Simulation summary

Calculations on an O atom (bonded to 2 In and 1 Zn; 3.84 Å from the defect) at an O vacancy (charge +2; the missing O was bonded to 2 In and 1 Zn; nearest metals In at 2.2 Å, Zn at 2.5 Å, Ga at 2.9 Å, In at 3.4 Å and Zn at 3.5 Å) in amorphous InGaZnO4 quenched at 3 K/ps with r2SCAN (remark: not checked against measurements; a learned potential made the glass; without the cell's charged background, about 0.2 eV higher per unit of positive charge; with the core hole its sign may differ) yield an initial-state contribution to the O 1s binding energy shift from the average over O atoms in the defect-free film of -0.23 eV and an initial-state O 1s core-level binding energy shift relative to the same atom in the defect-free structure of -0.09 eV. Calculations on anti-site disordering in Al3Ir (space group P6_3/mmc) (long-range order parameter S = 0.00, with 1 fully ordered and 0 fully disordered, static lattice, directionally averaged) with PBEsol + Kubo-Greenwood (remark: not checked against measurements; the perfect host distorts too; the lattice partly rebuilt itself on relaxing; a cell changed shape, which a film might not allow; not fully relaxed) yield a ρ_res of 195 uOhm cm. With RPBE//rev-vdW-DF2, we obtain for the reaction CF3C(O)2CHC(CF3)O* → CHC(CF3)O* + CF3C(O)O* on Cu(111) (remark: not checked against measurements) an energy of reaction with all species adsorbed separately of -1.10 eV. Calculations on the Li–Zn pair (neutral atoms, isolated) (lowest-energy state found, ratio of the interatomic potential to the unscreened nuclear repulsion) with scalar-relativistic r²SCAN (remark: not checked against measurements) yield a φ(r = 1.3 Å) of 0.00687, a φ(r = 1.4 Å) of 0.00542, a φ(r = 1.5 Å) of 0.00426, a φ(r = 1.6 Å) of 0.00333, a φ(r = 1.8 Å) of 0.00203 and a φ(r = 2 Å) of 0.000994. With ωB97X-D3(BJ), we obtain for gaseous SnHBr⁻ (doublet, anion of: bromohydridotin) a harm. freq. (mode 1/3, ascending) of 189 cm-1, a harm. freq. (mode 2/3, ascending) of 538 cm-1 and a harm. freq. (mode 3/3, ascending) of 1620 cm-1. Calculations on a Cd dopant on a Hf site in m-hafnium oxide (lowest-energy configuration for each charge state) with r2SCAN (remark: not checked against measurements) yield a trap level E_t − E_v (0/-2) of 0.45 eV, a pressure coefficient of the (0/-2) transition level relative to the valence band maximum of 4 meV/GPa and a pressure coefficient of the depth of the (0/-2) charge transition level below the conduction band edge of 1 meV/GPa. With r²SCAN on PBEsol geometries, we obtain for the amorphous phase of Sc20Al80 (from a melt-quench simulation) (remark: a learned potential made the glass) an approximate relative weight of Sc states in the projected DOS at E_F of 65 % and an approximate relative weight of Al states in the projected DOS at E_F of 35 %. Calculations on the reaction B-N + NH3 → B-NH2 + H-N of one molecule with one B-N bond in amorphous sp²-bonded BN (at one 1.5 Å bond picked as typical, with the attacked B bonded to 3 N, and the leaving N to 3 B at angles of 114° and 115° to the bond) with transition-state theory on r²SCAN+rVV10 (remark: not checked against measurements; the glass is a bond-switching model; other bonds change too; the highest of 2 saddles; no tunnelling or back reaction) yield a log₁₀ k_eff (effective rate per bond in s⁻¹, equilibrium with 1 bar gas, 400 °C) of -10.6 and a log₁₀ k_eff (effective rate per bond in s⁻¹, equilibrium with 1 bar gas, 900 °C) of -4.1. With r2SCAN, we obtain for a freestanding (111) thin film (t = 0.78 nm) of ruthenium aluminide (space group Pm-3m) (9 atomic layers thick, Al-terminated top and bottom, top side covered with 6.5 ordered F adatoms per nm²) a DOS at E_F per conductor atom of 0.538 states/(eV atom). Calculations on a Si dangling bond back-bonded to three O atoms near the interface of SiO2 on Si0.75Ge0.25(001) strained to Si (3.6 Å into the amorphous SiO2 from interface 2, total charge 0, reaction: Si-H + H2O → Si-OH + H2) with r2SCAN (remark: one path at one site in one model; not checked against measurements) yield a reactant-state energy measured from the neutral passivated site and a gas-phase H2O molecule at infinite separation of -0.29 eV and a transition-state energy relative to the isolated neutral passivated site and gas-phase H2O of 1.22 eV. Calculations on the reaction Zr(GeH3)Cl3⁺(g) → ZrCl3⁺(g) + GeH3(g) with ωB97M-V//ωB97X-D3(BJ) (remark: not checked against measurements) yield a D(0 K) of 1.32 eV. Calculations on a Hf atom (bonded to 6 O at 2.05 to 2.23 Å; 2.4 Å from the defect's centre; 5.5 Å into the amorphous HfO2 from the interface) at an O vacancy (charge +2; 6.1 Å into the amorphous HfO2 from the interface) in a stack of amorphous HfO2 on monolayer MoS2 with HSE06 ΔSCF on HSE06+D3(BJ) geometries (remark: atoms' shifts narrowly missed their lab check; one small model of the interface; includes a wider rearrangement of the stack; the frozen core made Hf's shifts 21% too large in test molecules) yield a hafnium 4f binding energy minus its average over the interior of the amorphous HfO2 lacking the defect of 0.99 eV. Calculations on the reaction AlHCl* → AlH* + Cl* on Al/Co-terminated CoAl(110) with rev-vdW-DF2 yield a transition-state Al–Cl bond length for the bond being broken of 2.57 angstrom, an absolute value of the transition-state imaginary frequency, frozen slab of 71 cm-1, a Q_ads^TS (Bader, net) of 0.29 e and a zero-point energy correction to the forward activation energy of -0.01 eV. Calculations on zinc-blende-type Al0.83Sc0.17N alloyed with La at a cation fraction of 4.17% (σ = 0, single SQS configuration, Al38Sc8La2N48) with LDA (remark: not checked against measurements) yield a relative energy with respect to the wurtzite phase of 74.4 meV per formula unit. Calculations on substitutional defect In_Sn in an unsupported SnO sheet one monolayer thick with HSE06 (remark: the defect holds the carrier little better than the perfect sheet does; an unsure charge correction; such values missed their lab check) yield a trap level E_t − E_v (-1/-2) of 4.32 eV, a trap depth E_c − E_t (-1/-2) of -0.33 eV and a defect level ε(-1/-2) with respect to the vacuum level of -1.78 eV. With r²SCAN+rVV10, we obtain for a substrate-free Hf0.5Zr0.5O2 film with a thickness of 6 cation layers, cut parallel to the (001) plane of the polar Pca21 crystal (polar axis c, Hf and Zr in alternate planes, 1×2 cell, with 2 × (OH⁻ added on the positive face and H⁺ added on the negative face), doped with 1 Ge for Hf per 53 Å² cell, dopants in the outermost cation layer at the polarization's positive face) (remark: not checked against measurements; sensitive to the arrangement of H; the k-mesh can miss a band edge) a surface ionization energy at the positive end of the polarization of 6.85 eV, an ionization energy of the negative polar surface of 5.94 eV, an electron affinity of the positive polar surface of 2.70 eV, an EA of the negatively polarized surface of 1.79 eV and a theoretical E_gap (counting any surface states) of 4.15 eV. With r2SCAN, we obtain for hexagonal GaN (P63mc) with S substituting for 2.78% of the N atoms (1.2×10²¹ cm⁻³) (periodically doped with neutral impurities, r2SCAN cell parameters from before doping, excluding SOC) (remark: not checked against measurements) a number of free electrons per dopant atom of 1. Calculations on the first intermediate in the aqueous cleavage of the Si-Si bond of Si(OH)2F-SiH3 (a cluster model of silicon) by F⁻ (3 further explicit waters, etchant at 1 mol/L, associative path; at this point: adduct) with ωB97M-V/SMD//B3LYP-D4 yield a WBI(Si–Si_leaving) of 0.87, a central Si atomic charge (IAO) of 1.60 e and an IAO partial charge of the leaving silicon atom of 0.27 e. Calculations on the gas-phase reaction Ti(OEt)4 + HF → TiF(OEt)3 + EtOH with transition-state theory on ωB97M-V//PBE0-D3(BJ) (remark: not checked against measurements; the reactants first form a complex; the barrier from the reactants' complex may be much higher) yield a log10(k′/s⁻¹), with k′ the pseudo-first-order rate constant at 100 Pa co-reactant and 200 °C of 4.9, a log10(k′/s⁻¹), with k′ the pseudo-first-order rate constant at 100 Pa co-reactant and 300 °C of 4.4 and a log10(k′/s⁻¹), with k′ the pseudo-first-order rate constant at 100 Pa co-reactant and 400 °C of 4.1. With r2SCAN, we obtain for an O atom (bonded to 1 In and 3 Zn at 1.96 to 2.21 Å) in amorphous In-Zn-O with In:Zn = 1:2 (melt-quench model no. 1, without defects) (remark: such values missed their lab check; a learned potential made the glass) a ¹⁷O NMR quadrupolar coupling parameter C_Q of 4.52 MHz and a quadrupolar asymmetry parameter η_Q of 0.35. With ωB97M-V/SMD//B3LYP-D4, we obtain for the first transition state in the aqueous cleavage of the Si-N bond of SiCl(OH)2-NHSiH3 (a cluster model of nitride with leftover Cl) by water (helped by H3PO4) (3 further explicit waters, etchant at 1 mol/L, associative path; at this point: Si-O forms) a Si–N(leaving group) Wiberg bond index of 0.74, a central Si atomic charge (IAO) of 1.71 e, an IAO partial charge of the leaving nitrogen atom of -1.17 e and a Wiberg bond index of the forming Si–O bond of 0.18. With HSE06, we obtain for N on O's site in amorphous In-Ga oxide (In:Ga = 1:5) (at an O site originally bonded to Ga at 1.85 Å, Ga at 1.86 Å, In at 2.18 Å) (remark: a learned potential made the glass; not checked against measurements, and a related check on crystals missed; the RPA puts such levels lower in energy; one site in one model) a trap depth E_c − E_t (+1/-1) of 0.62 eV. With r²SCAN-D4//ωB97X-D3(BJ), we obtain for the gas-phase oxidative addition Mo(CH2CHCH2)Cp(CO) + CH3OH → MoH(CH2CHCH2)(CH3O)Cp(CO) (remark: the same calculation in ωB97M-V missed its lab check on activation energies; part of the path wasn't followed, so the barrier may be higher) a singlet TS enthalpy relative to isolated reactants (T = 298 K) of -18.7 kJ/mol. Calculations on a N dopant on an O site complexed with a missing La atom in hexagonal lanthanum oxide (space group P-3m1) (+1 charge state, spin-1/2, at the O site with 4 La neighbors at an average distance of 2.39 Å, near-C1 symmetry) with HSE06 yield a N↑ − N↓ summed over all La atoms of 0.02 electrons, a N↑ − N↓ summed over all N atoms of 0.66 electrons and a N↑ − N↓ summed over all O atoms of 0.32 electrons. Calculations on a surface Ti atom (bonded to 5 N, and to O of the adsorbate; level with the adsorbate-free surface's top heavy atom; one of 2 alike) beside reacted EtCOOH (split into C3H5O2 (on Ti) and H (on Ti)) on bare TiN(100) (coverage 0.86 per nm²) with r²SCAN ΔSCF on r²SCAN+rVV10 geometries (remark: its lab check passed, but had no case like this; other products may be lower) yield a XPS chemical shift of Ti 2p3/2 from the substrate component of 0.41 eV, an initial-state component of the Ti 2p3/2 binding energy shift with respect to the substrate line of 0.49 eV and a relaxation contribution to the Ti 2p3/2 chemical shift with respect to the substrate peak of -0.08 eV. With transition-state theory on optB88-vdW//r²SCAN+rVV10 (no better than guessing on published processes), we obtain for the initial uptake of bis(cyclopentadienyl)ruthenium after the inhibitor bis(dimethylamino)dimethylsilane (100 Pa; a layer with a one-molecule gap in each cell wherever it stays) on uncovered TiN(100) compared with amorphous SiO2 having an OH density of 4.1 nm⁻² (precursor partial pressure 10 Pa) (remark: r2SCAN+rVV10 missed its lab check on sticking probabilities; first steps on ideal surfaces, not a film's selectivity; one patch of a glass that a learned potential made; the slab has a lower form; this approach missed its lab check on selectivity; uptake on SiO2 may be too high; uptake on TiN(100) is rough) a log10 of the uptake rate on TiN(100) over that on SiO2 at 150 °C of 16.1 and a log10 of the uptake rate on TiN(100) over that on SiO2 at 250 °C of 13.2. With HSE06, we obtain for interstitial F in quartz-type germanium dioxide (remark: a lower state may be missing; the host's gap may be too narrow; this method missed its lab check) a trap level E_t − E_v (+1/0) of 1.93 eV, a trap depth E_c − E_t (+1/0) of 3.92 eV, a trap level E_t − E_v (0/-1) of 2.18 eV and a trap depth E_c − E_t (0/-1) of 3.66 eV. With optB88-vdW//rev-vdW-DF2, we obtain for AlHF2 adsorbed on Ru(0001) (remark: the same calculation in rev-vdW-DF2 missed its lab check on binding energies) a ΔG of adsorption at 200 °C and a pressure of 10 Pa, harmonic adsorbate model of -1.10 eV, a ΔG of adsorption at 300 °C and a pressure of 10 Pa, harmonic adsorbate model of -0.85 eV and a ΔG of adsorption at 400 °C and a pressure of 10 Pa, harmonic adsorbate model of -0.60 eV. Calculations on interstitial Li in aluminum nitride (growth conditions chosen to minimise the dopant's formation energy, Li chemical potential 0 eV referenced to the element) with r²SCAN with HSE06 band edges (remark: a lower state may be missing; not checked against measurements) yield a defect formation energy at the valence band maximum (q = +1) of -1.47 eV, a defect formation energy at the valence band maximum (q = -1) of 10.36 eV and a formation energy ΔE_f with the Fermi level at the center of the bandgap of 1.33 eV. Calculations on the gas-phase dissociative electron attachment e⁻ + COBr2 → COBr + Br⁻ with B2GP-PLYP-D3(BJ)//ωB97X-D3(BJ) (remark: not checked against measurements) yield a thermodynamic threshold (T = 0 K) of -0.90 eV. Calculations on an O atom (bonded to 3 Hf at 2.02 to 2.17 Å; 4.4 Å into the monoclinic HfO2(010) from the electrode's outer plane) in a stack of monoclinic HfO2(010) between Mo(110) electrodes with LAK ΔSCF on r²SCAN geometries (remark: atoms' shifts narrowly missed their lab check; one small model of the interface; the shift's zero is unsure by a few tenths of an eV) yield an O 1s CLS vs. mean BE in m-HfO2(010) at 3–5.5 Å from the metal of -0.37 eV. Calculations on a ferroelectric Pca2_1 Hf0.5Zr0.5O2(111) film sandwiched between Ru(0001) electrodes under short-circuit conditions (6 cation planes thick, ordered alloy, at -1% biaxial strain, hcp Ru strained to fit the film, abrupt single-domain model, polarization counted from cubic fluorite) with r²SCAN+rVV10 (remark: not checked against measurements) yield a minimum in-plane principal strain applied to the electrode to match the film (positive for tension) of -1.1 % and a max. principal electrode strain for lattice matching to the film (tensile > 0) of 1.6 %.